First-principles data

crystal; space group; theory; remark; enthalpy of mixing ΔH_mix from the Pmmm end members Cu3AgO4 and Li3AgO4 [meV per atom]
LiCu2AgO4; Pmm2; OFR2; doubtful: the cell and its end members may not have kept one structure; -93.68
Li2CuAgO4; Pmm2; OFR2; doubtful: the cell and its end members may not have kept one structure; -51.25